{"compound": "bare (110) face of molybdenum", "system": "reaction [O]* + MoCl5 → Cl* + [O]MoCl4* at a full inhibitor layer of pivalic acid (bound by tBuCOOH → C5H9O* + O* + ½ H2; 2.6 per nm²), A = 1.54 nm², P = 10 Pa", "method": "transition-state theory on r2SCAN+rVV10", "remark": "not checked against measurements; from a constrained structure, not a true saddle; the adsorbed precursor is ionized, so this holds only at about one per cell; the rate leaves out the wait in a deeper state, so may be far too fast; the top may be a constrained point on the way into the layer; with estimated vibrations", "log10 A (s⁻¹), reaction from the adsorbed state, 400 °C": 12.4, "lg(k/s⁻¹) for the reaction starting from the adsorbed state, 400 °C": 10.5}
{"compound": "clean (100) surface of silicon with p(2×2) ordering of buckled dimers", "system": "C atom (in C5H7O; bonded to O and 2 C) of reacted acetylacetone (enol) (split into C5H7O (on Si) and OH (on Si)), at a coverage of 0.85/nm²", "method": "r2SCAN ΔSCF on r2SCAN+rVV10 geometries", "remark": "not checked against measurements; other products may be lower", "initial-state part of the C 1s shift (relative to C bonded to O and 2 C in gaseous Hacac, 1.25, 1.43 and 1.50 Å from its heavy neighbours) [eV]": 2.25}
{"compound": "Si0.75Ge0.25(001)-(2×1) with H background coverage around the reaction site, fully strained to Si (−1.0%)", "system": "reaction SiH2Cl2(g) → SiH2Cl* + Cl* (dissociative adsorption; SiH2Cl goes to the Ge atom and Cl to the Si atom) at the two atoms of one dimer (bare Si and bare Ge), 2.36 nm² surface cell", "method": "RPBE//r2SCAN+rVV10", "remark": "not checked against measurements; one random arrangement of the alloy", "adsorption energy before reaction, E(adsorbed) − E(separated) [eV]": 0.14, "energy of the product relative to the separated reactants [eV]": -1.28}
{"compound": "iridium", "space_group": "Fm-3m", "system": "1/6[11-2](111) slip, 2% in-plane biaxial compression", "method": "r2SCAN meta-GGA", "remark": "not checked against measurements", "unstable SFE with out-of-plane relaxation only [mJ/m²]": 718, "position of the unstable stacking fault as a fraction of the slip vector (normal relaxation only)": 0.6, "maximum restoring stress, relaxation along the plane normal only [GPa]": 13.04, "GSFE at full slip (normal relaxation only) [mJ/m²]": 452}
{"compound": "Cl_O defect in a-In-Ga-Zn-O with a cation ratio of In:Ga:Zn = 3:2:1", "system": "O site, d(O–Ga) = 1.88, 1.89 Å and d(O–In) = 2.25, 2.29 Å in the defect-free cell, E_F = E_CBM, chemical potentials from ½Cl2 and ½O2", "method": "DD-PBE0", "remark": "a learned potential made the glass; not checked against measurements; one site in one model", "E^f (q = +1) [eV]": 3.24, "E^f (q = -1) [eV]": 3.00}
{"compound": "amorphous InGaZnO4 generated with a cooling rate of 270 K/ps", "system": "O atom (bonded to 1 In, 1 Ga and 2 Zn; 3.45 Å from the defect) at interstitial H (charge +1; as a hydroxyl; nearest metals Ga at 2.3 Å, Ga at 2.7 Å, Zn at 2.7 Å, In at 2.8 Å and Zn at 3.0 Å)", "method": "HSE06 on r2SCAN geometries", "remark": "such values missed their lab check; a learned potential made the glass", "¹⁷O NMR quadrupolar coupling parameter C_Q [MHz]": 1.89}
{"compound": "gas-phase dissociative electron attachment e⁻ + GaMe(NCO) → Ga(NCO)⁻ + CH3", "method": "r2SCAN-D4//ωB97X-D3(BJ)", "remark": "not checked against measurements", "0 K thermochemical threshold energy [eV]": 0.51}
{"compound": "β-silicon nitride", "system": "C_Si-C_Si, charge -4, C1 but nearly Cs symmetry, further mode above the host's phonon bands: the only one, largest on an N with 2 Si as neighbours", "method": "r2SCAN meta-GGA", "remark": "the structure may be metastable in r2SCAN; further local modes may be missing", "harmonic frequency [cm⁻¹]": 1268}
{"compound": "V_O with added N near the a-Al2O3/a-InGaZn4O7 interface", "system": "0.2 Å from interface 1 on the amorphous Al2O3 side", "method": "HSE06 hybrid DFT", "remark": "one site in one model; not checked against measurements", "binding energy with respect to atomic N (positive = exothermic binding), q = 0 → 0 [eV]": 4.79}
{"compound": "heavily doped GaAs (F-43m) with 3.7% substitution of Ga by Cd ([Cd] = 8.1×10²⁰ cm⁻³)", "system": "without spin-orbit coupling, periodic arrangement of neutral dopant atoms, undoped bulk r2SCAN cell dimensions", "method": "LAK on r2SCAN geometries", "remark": "not checked against measurements", "undoped-host L-valley offset E_L − E_c [eV]": 0.272, "doping shift ΔE_L − ΔE_c of the CB valley at L relative to the band edge [eV]": 0.022}
{"compound": "reaction Al(C2H5)(Cp)* → Al(Cp)* + C2H5* on Al-terminated Al3Ta(110)", "method": "rev-vdW-DF2", "remark": "this method puts whole depositions too far uphill", "Δ_rE for separately adsorbed species [eV]": 0.13}
{"compound": "unsupported (100) nanosheet comprising 6 cationic layers of antipolar Pbca-ZrO2", "system": "reference cell for hkl: 10.1 × 5.3 × 5.1 Å, adsorbate loading per face: 2 NH3 per 27 Å²", "method": "HSE06 on r2SCAN+rVV10 geometries", "remark": "not checked against measurements; the lowest empty level may be a vacuum state; sensitive to the arrangement of H; the k-mesh can miss a band edge", "electron affinity averaged over both surfaces [eV]": 0.58, "calculated VBM–CBM gap (counting any surface states) [eV]": 4.74}
{"compound": "the reaction Al(CH3CH(CH2)CH3)2* + ScBr3* → Al(CH3CH(CH2)CH3)2Br* + ScBr2* on Al/Sc-terminated Al3Sc(111)", "method": "rev-vdW-DF2", "remark": "this method puts whole depositions too far uphill", "Δ_rE for separately adsorbed species [eV]": 0.82}
{"compound": "Cu(cyclo[CH2CH2CHCHCH2CHCHCH])/Cu(111)", "method": "rev-vdW-DF2", "shortest Cu-Cu bond length at the adsorbate/surface interface [Å]": 2.43, "max. Cu-C bond length (adsorbate) [Å]": 2.35, "maximum C–C bond distance in the adsorbate [Å]": 1.54}
{"compound": "NH2 adlayer on the Al/Rh-terminated RhAl(110) surface", "system": "surface cell area 1.01 nm²", "method": "rev-vdW-DF2", "remark": "the surface itself rearranges; at best metastable in rev-vdW-DF2", "work function of the adsorbate-covered surface at 14.8 per nm² [eV]": 2.99, "average Bader charge per adsorbate at a coverage of 14.8 nm⁻² [e]": -0.68}
{"compound": "hydroxylated α-cristobalite SiO2(101) (single silanols, 4.9 OH/nm²)", "system": "C atom (in a molecule with no bond to the surface; bonded to 2 H and 2 C; one of 4 alike) of intact adsorbed HexSH, at a coverage of 0.61/nm²", "method": "PBEsol ΔSCF on r2SCAN+rVV10 geometries", "remark": "its lab check passed, but had no case like this", "binding energy E_b of the carbon 1s level with respect to the vacuum level of the surface without adsorbates (calibrated to one measured line) [eV]": 289.89}